We ran DFT-r2SCAN on LiPdTl2 [P4/mmm] and found that its net moment is 0.00 μB/atom.

When LuInS2 [R-3m] is calculated with optB86b-vdW, the net moment is 0.00 μB/atom.

When YPdSi3 [I4mm] is calculated with DFT-r2SCAN, the net moment is 0.00 μB/atom.

When rucklidgeite (PbBi2Te4) is calculated with r2SCAN+rVV10, the net moment is 0.00 μB/atom.

We ran DFT-r2SCAN on YPd2Be3 [P6/mmm] and found that its net moment is 0.00 μB/atom.

When SbPSe3 [P21/m] is calculated with DFT-r2SCAN, the net moment is 0.00 μB/atom.

When Ba3MgTe2F4 [I-4m2] is calculated with DFT-r2SCAN, the net moment is 0.00 μB/atom.

We ran DFT-PBEsol on LiBeSb [F-43m] and found that its net moment is 0.00 μB/atom.

We ran DFT-r2SCAN on LiBiSe2 [P3m1] and found that its net moment is 0.00 μB/atom.

When CeTaN3 [R3c] is calculated with DFT-r2SCAN, the net moment is 0.00 μB/atom.

When ordered As2Te1.5S1.5 [Pc] is calculated with r2SCAN+rVV10, the net moment is 0.00 μB/atom.

When InBi4F [P-3m1] is calculated with r2SCAN+rVV10, the net moment is 0.00 μB/atom.